crystal  space group  case  theory  remark  result
tetragonal intermetallic CaIr2Zn4  I4/mmm, tetragonal  -  LDA  -  density of states within about 0.2 eV of the Fermi level 0.490 states/eV per atom
Ta3Nb3Pt2  R32  (10-10) surface, 8.4 Å film  r²SCAN  -  density of states within about 0.2 eV of the Fermi level 0.990 states/eV per atom
tetragonal calcium iridium cobalt silicide CaIrCoSi2  I-4m2, tetragonal  -  LDA  -  density of states within about 0.2 eV of the Fermi level 0.345 states/eV per atom
MgTi2Ga2  P4/mbm  -  r2SCAN-L  -  density of states within about 0.2 eV of the Fermi level 0.629 states/eV per atom
intermetallic Hf2RhZn  -  (110)-oriented film, about 9 Å thick, with Ir for the outermost Rh  HSEsol  -  density of states within about 0.2 eV of the Fermi level 0.507 states/eV per atom
intermetallic ZrPdIn2  -  (001)-oriented film, about 10 Å thick (on the ordered crystal's own axes)  HSE  -  density of states within about 0.2 eV of the Fermi level 0.484 states/eV per atom
intermetallic Nb2IrAl3  -  (10-10)-oriented film, about 9 Å thick (on the ordered crystal's own axes)  r²SCAN  -  density of states within about 0.2 eV of the Fermi level 0.462 states/eV per atom
orthorhombic intermetallic BaZnInGa2(100) surface  Imm2, orthorhombic  11.3 Å film  LDA  doubtful  density of states within about 0.2 eV of the Fermi level 0.466 states/eV per atom
tetragonal intermetallic FePt2  I4/mmm, tetragonal  -  GGA-PBEsol  -  density of states within about 0.2 eV of the Fermi level 0.783 states/eV per atom; mean Fermi velocity 4.811 10⁵ m/s; spin polarisation near the Fermi level -18.42 %; largest spin moment on one atom 2.930 μB; orbital moment of the most magnetic element 0.059 μB
orthorhombic intermetallic PuAl4(100) surface  Imma, orthorhombic  4.4 Å film  GGA-PBEsol  not the ground state  density of states within about 0.2 eV of the Fermi level 1.700 states/eV per atom; spin polarisation near the Fermi level 65.80 %; largest spin moment on one atom 5.074 μB
Hf2ZnC  -  (10-10) film, about 8 Å thick (on the ordered crystal's own axes), with Sn for the outermost Zn  GGA-PBEsol  doubtful  density of states within about 0.2 eV of the Fermi level 0.519 states/eV per atom
TaNbN2  P-62m  (10-10) surface, 10.3 Å film  r2SCAN+SOC  -  density of states within about 0.2 eV of the Fermi level 0.400 states/eV per atom
tetragonal calcium indium iridium germanide CaIn2Ir4Ge4(100) surface  I-42m, tetragonal  10.3 Å film  r²SCAN  -  density of states within about 0.2 eV of the Fermi level 0.424 states/eV per atom
TiWP2  P-3m1  -  r²SCAN  -  density of states within about 0.2 eV of the Fermi level 0.416 states/eV per atom; mean Fermi velocity 3.363 10⁵ m/s
La2PtCuGe4  Amm2  -  GGA-PBEsol  -  density of states within about 0.2 eV of the Fermi level 0.361 states/eV per atom; shear modulus (Hill average) 49.24 GPa; Young's modulus (Hill average) 126.8 GPa; Poisson's ratio (Hill average) 0.288; longitudinal speed of sound in a polycrystal 4.403 km/s; transverse speed of sound in a polycrystal 2.402 km/s
orthorhombic titanium ruthenium silicide TiRuSi(100) surface  Pnma, orthorhombic  9.0 Å film  HISS  -  density of states within about 0.2 eV of the Fermi level 0.363 states/eV per atom
orthorhombic intermetallic Sc2MnRh3(010) surface  Cmmm, orthorhombic  19.7 Å film  GGA-PBEsol  -  density of states within about 0.2 eV of the Fermi level 0.488 states/eV per atom; spin polarisation near the Fermi level 15.78 %; largest spin moment on one atom 3.776 μB
orthorhombic intermetallic Rh3In  Pmmn, orthorhombic  -  r2SCAN+D3(BJ)  -  density of states within about 0.2 eV of the Fermi level 0.961 states/eV per atom
Mo2Ru4CuAl  R-3m  (11-20) surface, 6.4 Å film  r2SCAN+D3(BJ)+SOC  -  density of states within about 0.2 eV of the Fermi level 0.782 states/eV per atom
orthorhombic Sn2SbSe4(100) surface  Fdd2, orthorhombic  10.4 Å film  r2SCAN+rVV10  -  density of states within about 0.2 eV of the Fermi level 0.242 states/eV per atom
trigonal intermetallic Sc3RuPt2(10-10) surface  P-3m1, trigonal  15.8 Å film  GAM  -  density of states within about 0.2 eV of the Fermi level 0.599 states/eV per atom
9R Li  R-3m  -  BLYP  -  density of states within about 0.2 eV of the Fermi level 0.497 states/eV per atom; mean Fermi velocity 7.655 10⁵ m/s
tetragonal intermetallic Ti4MoIr3  I4/mmm, tetragonal  -  LDA  -  density of states within about 0.2 eV of the Fermi level 0.556 states/eV per atom
Ti6Ta2Mo  P-3  (11-20) surface, 11.8 Å film  GGA-PBEsol  -  density of states within about 0.2 eV of the Fermi level 1.331 states/eV per atom
intermetallic ScAu5  -  (010)-oriented film, about 8 Å thick  r²SCAN  -  density of states within about 0.2 eV of the Fermi level 0.473 states/eV per atom
tetragonal intermetallic CaPb  P4/mmm, tetragonal  -  GGA-PBEsol  -  density of states within about 0.2 eV of the Fermi level 0.381 states/eV per atom
tetragonal intermetallic ZrAgAl(110) surface  I4mm, tetragonal  10.7 Å film  r²SCAN  -  density of states within about 0.2 eV of the Fermi level 0.599 states/eV per atom
rhombohedral intermetallic TiNbMo4Ru2(11-20) surface  R-3m, rhombohedral  11.0 Å film  r2SCAN+D3(BJ)-ATM  -  density of states within about 0.2 eV of the Fermi level 0.980 states/eV per atom
tetragonal intermetallic TaPt(110) surface  P4/mmm, tetragonal  9.9 Å film  r²SCAN  -  density of states within about 0.2 eV of the Fermi level 0.706 states/eV per atom
K2NbCl2Br4  C2/m  (001) surface, 5.9 Å film  LDA  -  density of states within about 0.2 eV of the Fermi level 1.117 states/eV per atom
cubic intermetallic ZrCu2Zn(110) surface  Fm-3m, cubic  6.5 Å film  r²SCAN  -  density of states within about 0.2 eV of the Fermi level 0.649 states/eV per atom
SrMgIn3  I-4m2  -  GGA-PBEsol  -  density of states within about 0.2 eV of the Fermi level 0.266 states/eV per atom